{"compound": "TiCrAlC", "space_group": "#164", "system": "(0001)-plane biaxial strain: +1%", "method": "WC", "calculated band gap [eV]": 0.00}
{"compound": "rutile TiO2", "space_group": "P42/mnm", "system": "-3% biaxial strain in the (110) plane", "method": "HSE06", "calculated band gap [eV]": 3.43, "measured": "unstrained TiO2 (rutile, P42/mnm): band gap 3.0 eV (direct)"}
{"compound": "Cu2NiTi3S8", "space_group": "R-3m", "system": "+0.8% biaxial strain in the (0001) plane", "method": "LDA", "calculated band gap [eV]": 0.00}
{"compound": "Na2Cd3Te4", "space_group": "P-43m", "system": "at 0.5 GPa", "method": "HSE06@PBE", "calculated band gap [eV]": 1.71}
{"compound": "Cs₂NaI₃", "space_group": "#164", "method": "PBE", "calculated band gap [eV]": 3.71}
{"compound": "TaCrC₂", "space_group": "#123", "method": "PBE", "calculated band gap [eV]": 0.00}
{"compound": "In2Ga6TeSe7", "space_group": "P3m1", "method": "HSE06@PBE", "calculated band gap [eV]": 1.01}
{"compound": "Pb₂SnGeS₄", "system": "sheet", "method": "HSE06@PBE", "calculated band gap [eV]": 1.42}
{"compound": "Nb₃WMo₃", "space_group": "#160", "system": "(0001)-plane biaxial strain: +1%", "method": "r²SCAN", "calculated band gap [eV]": 0.00}
{"compound": "HfTi7N8", "space_group": "P2/m", "system": "-1.5% biaxial strain in the (100) plane, other dimensions held", "method": "LDA", "calculated band gap [eV]": 0.00}
{"compound": "NbSeSCl₂", "system": "sheet, in the unit cell of NbSeSBr₂", "method": "PBE0@PBE", "calculated band gap [eV]": 3.01}
{"compound": "AlTaN2O", "space_group": "C2/m", "system": "+0.8% biaxial strain in the (001) plane", "method": "LAK", "calculated band gap [eV]": 1.89}